Computed values

amorphous SiOCN with 11% H (modelled as Si40O40N18C10H14), reaction Si-C + NH3 → Si-NH2 + H-C of one molecule with one Si-C bond, at one 1.86 Å bond picked as typical, with the attacked Si bonded to 2 O, 1 N and 1 C, and the leaving C to 2 H and 2 Si at angles of 109°, 110° and 112° to the bond
functional: transition-state theory on r2SCAN+rVV10
remark: not checked against measurements; the glass is a bond-switching model; no tunnelling or back reaction
pre-exponential factor including the ZPE term at 900 °C (log10 of the value in s⁻¹): 12.4